Computed values

## HCl-modified Si(100) (5.1 HCl nm⁻² added to the bare p(2×2) buckled-dimer surface), recoil ejection of H from the surface, kick along the outward normal to the H atom, which has 1 H-Si bond to the surface and lies 0.81 Å below the highest atom, 1.18 nm² cell at 0 K, one trajectory after a recoil of 3.906 eV
r2SCAN molecular dynamics results
ΔPE at 83.64 fs: 3.62 eV

## clean m-HfO2(-111), one impact of a neutral 25 eV C atom, incident along the normal, on a line that passes 0.80 Å from O 1.2 Å below the top and 1.59 Å from Hf 1.2 Å below the top, slab at 0 K, depths below the host's highest atom, negative above it
r2SCAN molecular dynamics results
remark: the total energy wasn't well conserved; one trajectory, not a mean
ΔPE at 17.5 fs: 9.16 eV
ΔPE at 20.3 fs: 5.29 eV
ΔPE at 38.9 fs: 8.65 eV
ΔPE at 73 fs: 15.32 eV
ΔPE at 109 fs: 12.53 eV
ΔPE at 203.5 fs: 10.04 eV